Sr6SnSiO2 (Fm-3m) | r2SCAN | D_calc 4.412 g/cm³ | mean NN distance 2.761 angstrom | lattice constant a 10.20 angstrom | average distance from Sn to its 12 nearest neighbors 3.606 angstrom | average distance from Si to its 12 nearest neighbors 3.606 angstrom
ZnAg3 (Pmmm) | SevenNet-0 (machine-learned potential) | lowest ω_opt(Γ) (< 0 if imaginary) 52.82 1/cm
Ra2Rb2S3 (C2/m) | r2SCAN | formation enthalpy -1.75 eV atom⁻¹
Na2TlPS4 (I-42m) | r2SCAN (remark: without LO-TO splitting) | ω_max(Γ) 530 1/cm
SrNaTeI (R3m) | WC | formation enthalpy -1.51 eV atom⁻¹
WNbSeTe3 (P3m1) | r2SCAN+rVV10 | computed E_gap 0.00 eV
PtPd6Cu (Fm-3m) | PBEsol | K0 212 GPa
SnBePAs (Cc) | r2SCAN | reciprocal of the direction-averaged inverse hole effective mass 0.214 m_e
In4AsBi3 (P-43m), on the lattice of Ga4AsBi3 | HSE06 (remark: without LO-TO splitting) | ω_max(Γ) 250 1/cm
HgCs2Se (Fm-3m) | M06-SX | computed minimum direct band gap 2.712 eV
Sc6Ni2PdZn3 (Cmmm) | PET-OMat-S (machine-learned potential) | formation enthalpy -0.51 eV atom⁻¹
TlPS2TeSe (P1) | r2SCAN (remark: doubtful) | εs 14.3
Mg5InSi (P4/mmm) | PBEsol | computed E_gap 0.00 eV
AlTi2C (R-3m), (11-20) plane strained biaxially by -1% | PBEsol | atomic volume 13.5 Å³ per atom
LaTlS2 (R-3m) | TPSS | computed E_gap 2.09 eV
CdCu2Zn4 (I4/mmm) | LDA | near-Fermi-level density of states (DOS, window half-width ≈ 0.2 eV) 0.300 states/eV per atom
TiBa2S2Te2 (I4/mmm) | HSE06 | near-Fermi-level density of states (DOS, window half-width ≈ 0.2 eV) 0.032 states/eV per atom
Sn2P2Te5 (P-3m1) | r2SCAN+rVV10 (remark: doubtful: the gap is so narrow that the bands may be crossed or inverted) | computed minimum direct band gap 0.101 eV
Cd2I3Cl3 (C2) | AM05 (remark: doubtful: it includes the strain energy of another functional's geometry) | formation energy referenced to the C2 phases of CdI3 and CdCl3 -47.76 meV atom⁻¹
ordered Ga0.4Al0.6N (R3m) | PBEsol | polycrystalline transverse sound velocity 5.047 km s⁻¹ | ΘD (elastic) 754.6 K
GaMg2NaO4 (I-42m) | optPBE-vdW | formation enthalpy -2.44 eV atom⁻¹
InMgRbCl6 (P312) | PBEsol | VRH shear modulus G 7.61 GPa | Hill Young's modulus EH 19.92 GPa | c11 37.11 GPa | c12 16.49 GPa | c13 11.35 GPa
ordered CsK0.5Rb0.5Te (P-4m2) | MACE-MPA-0 (machine-learned potential) | VRH shear modulus G 3.22 GPa | Hill Young's modulus EH 8.84 GPa | c11 15.94 GPa | c12 11.35 GPa | c13 8.16 GPa | c33 19.12 GPa
PtNb7 (I4/mmm) | MS1 | formation enthalpy -0.23 eV atom⁻¹